DFT results

rev-vdW-DF2 on r2SCAN+rVV10 geometries predicts that one H2O molecule in amorphous SiO2 (densified) (diffusion bottleneck of a single cell, in an Si7O7 ring, centered 2.16 Å from the closest atom of the guest-free glass, closest contact d(H–O) = 1.87 Å) (remark: not checked against measurements; the glass is a bond-switching model; a lower path may be missing) has a barrier to permeation (highest point of the easiest path through the glass, relative to the free gas) of 0.72 eV and a barrier to diffusion (highest point of the easiest path through the glass, relative to the lowest site) of 1.03 eV. PBE0-D3(BJ) on r2SCAN+rVV10 geometries predicts that one CO molecule in porous organosilicate glass (SiCOH) with a CH3:Si ratio of 2:3 (Si27C18O45H54 model) (bottleneck of one cell, d(center–nearest atom) = 2.93 Å in the unperturbed host, guest–host d_min = 2.85 Å for C···H) (remark: not checked against measurements; the glass is a bond-switching model; what the saddle joins is unconfirmed; a lower path may be missing; the top is approximate, as no saddle converged) has a barrier to permeation (highest point of the easiest path through the glass, relative to the free gas) of -0.15 eV and a barrier to diffusion (highest point of the easiest path through the glass, relative to the lowest site) of 0.10 eV.